DFT results

Q: What does r2SCAN meta-GGA give for O diffusion along the Σ13 (510)[001] symmetric tilt grain boundary in bcc Mo (remark: this method missed its lab check; the saddle lies below the minimum in this method, so it's no true barrier)?
A: The activation energy in the easiest direction minus the bulk value is 0.66 eV and the activation enthalpy of s·δ·Dgb relative to volume diffusion, lowest-energy direction is -1.98 eV.